Calculated properties

compound; space group; system; observed; method; remark; surface energy per unit area [J m-2]
(001) α-PtTi surface; -; 4.8 Å thick film; -; MACE-MPA-0 (machine-learned potential); -; 1.5
(100) MgO3Si surface; C2/m; 12.3 Å thick film; -; DFT-PBEsol; -; 0.2
(010) orthorhombic Cd2O4Sn surface; -; 14.9 Å thick film; -; DFT-PBEsol; -; 1.0
(11-20) AgCd surface; P-6m2; 6.0 Å thick film; -; DFT-PBEsol; -; 0.9
PtCu2Al2; C2/m; (001) surface, 17.8 Å film; -; DFT-PBEsol; doubtful: it includes the strain energy of another functional's geometry; 1.7
(010) Ge2MoTi surface; P-6m2; 7.6 Å thick film; -; DFT-PBE; -; 1.6
(010) COSSi2 surface; Cc; 6.2 Å thick film; -; DFT-PBEsol; -; -0.2
Ag2Al5; R-3m; (11-20) surface, 7.2 Å film; -; EAM (force field); -; 1.1
TaW6; C2/m; (001) surface, 7.0 Å film; -; DFT-PBEsol; -; 4.1
(10-10) NV surface; P6_3/mmc; 9.5 Å thick film; -; RPBE; -; 2.0
(001) MgO surface; Pm-3n; 3.8 Å thick film; MgO (Fm-3m): surface energy = 1.2 J/m² ((001) face, extrapolated to 0 K); DFT-PBE; -; 2.3
(0001) α-quartz GeO2 surface; P3_221; 7.6 Å thick film; -; SCAN; doubtful: it includes the strain energy of another functional's geometry; 1.0
(10-10) NbReSi surface; P-62m; 17.9 Å thick film; -; MACE-MPA-0 (machine-learned potential); -; 2.6
(100) PdSi2Ti surface; Pmn2_1; 3.9 Å thick film; -; DFT-PBE; -; 1.2
(110) Cu2Ni surface; Fm-3m; 11.3 Å thick film; -; EAM (force field); -; 1.9
Nb2WCN2; Amm2; (010) surface, 8.8 Å film; -; DFT-r2SCAN; -; 3.1